Computed values

Y2RuNiZn (Imm2)
functional: HSE06 hybrid DFT
mean density of states in a window of roughly ±0.2 eV centred on EF: 0.459 states/eV per atom
Voigt–Reuss–Hill shear modulus: 33.03 GPa
Hill Young's modulus EH: 89.22 GPa
isotropic Poisson ratio (VRH): 0.351
polycrystalline longitudinal sound velocity: 4.533 km s⁻¹
polycrystalline transverse sound velocity: 2.174 km s⁻¹

Ru₂AuAl₃ intermetallic (Cmmm)
functional: HSE06 hybrid DFT
mean density of states in a window of roughly ±0.2 eV centred on EF: 0.126 states/eV per atom